* AlZn2AgTe4 (space group I-42m): AFQMC on cohesion (with the RPA's size correction) E_coh (AFQMC) 2.85 eV/atom, fraction of the cohesive energy due to electron correlation 45 %
* hexagonal Li2O2 (space group P63/mmc): AFQMC on cohesion (with the RPA's size correction) E_coh (AFQMC) 3.75 eV/atom, fraction of the cohesive energy due to electron correlation 45.2 %